{"formula": "Sc3Hf4Zr4", "sg": "P-1", "case": "neutral hafnium vacancy (next to 6 Hf, 1 Sc and 5 Zr), 44-atom cell, from the pure elements", "xc": "HSE06", "remark": "doubtful: it includes the strain energy of another functional's geometry", "formation energy [eV]": 2.23}
{"formula": "Mn4FeGe3", "sg": "P-31m", "case": "neutral iron antisite on the germanium site, 32-atom cell, from the pure elements", "xc": "AM05", "remark": "doubtful: it includes the strain energy of another functional's geometry", "formation energy [eV]": 1.49}
{"formula": "ordered Sn0.25Si0.25Ge0.5", "sg": "Pm", "case": "neutral tin vacancy (next to 3 Ge and 1 Sn), 32-atom cell, from the pure elements", "xc": "r²SCAN", "formation energy [eV]": 2.40}
{"formula": "Ti3NbGe5Si3", "sg": "P2", "case": "neutral titanium vacancy (next to 5 Ge, 2 Nb, 5 Si and 2 Ti), 36-atom cell, from the pure elements", "xc": "PBEsol", "formation energy [eV]": 3.80}